First-principles data

Task: estimate the PBEsol (partly with r²SCAN force constants) + T-matrix and Boltzmann transport result for a substitutional tin dopant (Sn_Ge) in germanium-I (charge state 0, defect concentration 1×10²⁰ cm⁻³, T = 300 K, within the RTA) (remark: the same calculation in r2SCAN missed its lab check; the host's gap nearly or wholly closes in this functional).
Answer: phonon frequency (below which 50% of the heat is carried) 1.1 THz and phonon mean free path (below which 50% of the heat is carried) 660 nm

Q: What does B2GP-PLYP-D3(BJ)//ωB97X-D3(BJ) give for the gas-phase dissociation ZrCp(OH) → Zr(OH) + Cp (remark: not checked against measurements; spin-contaminated)?
A: The bond dissociation energy at 0 K is 4.75 eV.

Q: What does DFT (LDA) give for h-BN-like Al0.75Sc0.25N with 8.33% Ga substitution on the cation sublattice, layers constrained to be planar (Al32Sc12Ga4N48 SQS supercell, one configuration, coherent with wurtzite (0001) at -1% biaxial strain) (remark: not checked against measurements)?
A: The energy relative to the wurtzite film is 342.1 meV per formula unit.

Task: estimate the rev-vdW-DF2 result for the surface step RuOF4* + Zn* → RuOF3* + ZnF* on the (0001) face of ruthenium (remark: the saddle is only one stage's, and another may be higher; DFT didn't follow the whole path).
Answer: Ru-F distance in the transition state (breaking bond) 2.10 Å, F-Zn distance in the transition state (forming bond) 2.19 Å, magnitude of the transition state's imaginary frequency (rigid slab) 21 cm-1, net Bader charge on the adsorbate in the transition state -1.40 e and zero-point correction to the forward barrier -0.02 eV

Q: What does r²SCAN+rVV10//rev-vdW-DF2 give for the (1 1 1) hafnium monosilicide surface (Pnma) (outer planes as cut: Si/Si/Hf/Si at depths of 0.0/0.4/1.0/1.2 Å, axes: 6.9 × 3.8 × 5.2 Å) (remark: not checked against measurements)?
A: The surface energy (at mid-range chemical potentials) is 2.09 J/m2.

Q: What does LAK on r²SCAN geometries give for an O atom (bonded to 1 In, 1 Ga and 2 Zn at 1.83 to 2.28 Å) in amorphous InGaZnO4 (defect-free, quenched sample 2) (remark: such values missed their lab check; a learned potential made the glass)?
A: The quadrupole coupling C_Q of ¹⁷O is 1.87 MHz.

Q: What does HSE06 on r²SCAN geometries give for an O atom (bonded to 2 In and 1 Ga; 2.66 Å from the defect) at an O vacancy holding one H (charge +1; as H on metal; the missing O was bonded to 1 In and 2 Ga; nearest metals Ga at 1.8 Å, In at 2.1 Å, Ga at 2.8 Å, Ga at 3.2 Å and Ga at 3.2 Å) in a-In–Ga–Zn–O with cation ratio In:Ga:Zn = 1:3:2 (remark: such values missed their lab check; a learned potential made the glass)?
A: The quadrupole coupling C_Q of ¹⁷O is 6.41 MHz.

Task: estimate the DFT-r2SCAN result for an interstitial nickel atom (Ni_i) in α-aluminum oxide (lowest-energy structure taken separately for each charge) (remark: the supercell may bias an open shell's anisotropy; not checked against measurements).
Answer: lowest principal value of the elastic dipole (positive if it expands the crystal) (charge +1, Fermi level at the valence band top) 9.3 eV, middle principal value of the elastic dipole (positive if it expands the crystal) (charge +1, Fermi level at the valence band top) 12.9 eV and highest principal value of the elastic dipole (positive if it expands the crystal) (charge +1, Fermi level at the valence band top) 28.0 eV

Q: What does transition-state theory on rev-vdW-DF2//r²SCAN+rVV10 give for the reaction HfCl4 → HfCl3* + Cl* at a full inhibitor layer of aniline (bound by aniline → C6H6N* + ½ H2; 2.6 per nm²), less one molecule per cell, on clean Mo(110) (1.54 nm² slab cell, gas phase at 10 Pa) (remark: not checked against measurements; the product can fall back, so it assumes a further step that takes 1 s; with estimated vibrations)?
A: The log10 of the net rate per site in s⁻¹, ignoring competing reactions (150 °C) is 0.5, the log10 of the net rate per site in s⁻¹, ignoring competing reactions (250 °C) is 0.4 and the log10 of the net rate per site in s⁻¹, ignoring competing reactions (350 °C) is 0.4.

Task: estimate the PBE0-D3(BJ) on r²SCAN+rVV10 geometries result for the reaction Hf-O + H2O → Hf-OH + H-O of one molecule with one Hf-O bond in HfO2 (amorphous) (one typical site: 2.2 Å bond, attacked Hf with 6 O neighbors, leaving O with 4 Hf neighbors, angles to the bond 99°, 102° and 105°) (remark: a learned potential made the glass).
Answer: calculated gap of the cell at Γ (before the molecule comes) 6.44 eV and calculated gap of the cell at Γ (with the molecule beside it, before it reacts) 6.50 eV

Q: What does ωB97X-D3(BJ) give for gaseous ScH3 (name: scandium trihydride)?
A: The zero-point energy is 0.381 eV.

Task: estimate the DFT-r2SCAN result for an O atom (bonded to 3 Ga; 3.01 Å from the defect) at an O vacancy holding two H (charge +2; as one H on metal and a hydroxyl; the missing O was bonded to 2 Ga and 2 Zn; nearest metals Ga at 1.8 Å, Zn at 2.2 Å, Ga at 2.3 Å, Zn at 2.5 Å and Ga at 3.2 Å) in a-Ga-Zn-O (cation ratio Ga:Zn = 5:1) (remark: not checked against measurements; a learned potential made the glass; without the cell's charged background, about 0.2 eV higher per unit of positive charge; with the core hole its sign may differ).
Answer: initial-state O 1s binding-energy shift (relative to its element's mean in the defect-free film) 0.84 eV and initial-state O 1s binding-energy shift (relative to the same atom without the defect) 0.36 eV

Task: estimate the DFT-PBEsol result for zinc blende GaN doped with 25% Dy on the cation sites (fully relaxed, single Ga36Dy12N48 SQS) (remark: not checked against measurements).
Answer: lattice constant a 4.678 Å

Task: estimate the RPBE//rev-vdW-DF2 result for Al3Ru2 (I4/mmm).
Answer: harmonic enthalpy of formation at 298 K -0.670 eV/atom

Q: What does r²SCAN-D4//ωB97X-D3(BJ) give for the gas-phase oxidative addition Ir(EtCp) + CH3OH → IrH(CH3O)(EtCp) (remark: the same calculation in ωB97M-V missed its lab check on transition metals' reaction enthalpies; strong spin-orbit coupling is left out)?
A: The reaction enthalpy at 298 K is -288.1 kJ/mol.

Q: What does r²SCAN-D4//ωB97X-D3(BJ) give for gaseous NMe3 (name: trimethylamine) (remark: this method's mean absolute error is over its lab check's limit)?
A: The vertical ionization energy is 8.19 eV.

Task: estimate the transition-state theory on optB88-vdW//r²SCAN+rVV10 result for the reaction N-H* + PCl3 → N-PCl2* + HCl on a-Si3N4 with 4.3 NH2/nm² and 4.3 NH/nm² (1.16 nm² slab cell, gas phase at 10 Pa) (remark: not checked against measurements; its edge-sharing tetrahedra may be unusually reactive; one patch of a glass that a learned potential made; the adsorbed by-product has given its proton to another atom; the slab has a lower form).
Answer: Arrhenius activation energy of desorption of the gaseous product (250 °C) 1.14 eV and log10 of the rate constant of desorption of the gaseous product in s⁻¹ (250 °C) 5.2

Task: estimate the r²SCAN+rVV10 result for the reaction Ta-O + NH3 → Ta-NH2 + H-O of one molecule with one Ta-O bond in Ta2O5 (amorphous) (molecule-free starting geometry, one bond chosen for a low-lying saddle point: length 2.04 Å, target Ta attached to 6 O, departing O attached to 2 Ta at 159° relative to the bond) (remark: a learned potential made the glass).
Answer: Bader charge of the attacked Ta 2.99 e and Bader charge of the leaving O -1.15 e

Task: estimate the ωB97X-D3(BJ) result for gaseous Pt(CO)3⁻ (doublet, anion of: tricarbonylplatinum).
Answer: Hirshfeld charge on the Pt atom -0.06 e, Hirshfeld charge on each carbonyl ligand -0.32 e, Hirshfeld spin population on the Pt atom 0.20 and Hirshfeld spin population on each carbonyl ligand 0.27

Q: What does optB88-vdW//PBE0-D3(BJ) give for the gas-phase reaction W2O2F8 → 2 WOF4 (remark: not checked against measurements)?
A: The dissociation enthalpy at 298 K is 48.0 kJ/mol.

Q: What does r²SCAN with half a core hole give for an O atom (neighbours In at 2.02 Å (which has 5 O), In at 2.03 Å (6 O), In at 2.06 Å (5 O)) in a-In2O3 (quenched structure 2, no defects, broadening of 1 eV, energy axis shifted so the ZnO peak matches experiment) (remark: not checked against measurements; a learned potential made the glass)?
A: The peak cross-section of the O K-edge absorption (1st of 3 peaks) is 0.99 Mb, the peak cross-section of the O K-edge absorption (2nd of 3 peaks) is 0.93 Mb and the peak cross-section of the O K-edge absorption (3rd of 3 peaks) is 0.49 Mb.

Q: What does RPBE//r²SCAN+rVV10 give for the reaction AlI* + F* + HI(g) → AlI2* + HF(g) at a top Al atom (originally bonded to 4 F and 2 O) on amorphous AlOF (in a rebuilt form of the surface, 1.39 nm² cell) (remark: not checked against measurements; a state may be metastable; one site of one small amorphous model)?
A: The reaction energy of the ligand's uptake is 0.99 eV.

Task: estimate the PBEsol on HSE06 geometries result for germanium on the silicon site next to an interstitial hydrogen atom (Ge_Si–H_i) in 4H-silicon carbide (4H polytype, charge 0, spin 1/2, on the quasi-cubic site of Si, about Cs symmetry, nucleus: C with 4 Si at 1.89 to 1.91 Å and 1 H at 2.09 Å, 2.09 Å from the atom with the most spin) (remark: this charge is never the stable one).
Answer: isotropic ¹³C hyperfine coupling a 14.9 MHz, axial ¹³C hyperfine coupling b (A∥ = a + 2b) 4.70 MHz and net spin on the atom (in its Voronoi cell) 0.044 electrons

Q: What does r²SCAN ΔSCF on r²SCAN+rVV10 geometries give for a C atom (in CH3Cl2Si; bonded to 3 H and Si) of reacted SiMeCl3 (split into CH3Cl2Si (on Ni) and Cl (on Al and Ni)) on pristine NiAl (110) facet (adsorbate coverage of 1.08 per nm²) (remark: its lab check passed, but had no case like this; other products may be lower)?
A: The core-level C 1s binding energy (from the Fermi level, calibrated to one measured line) is 283.99 eV.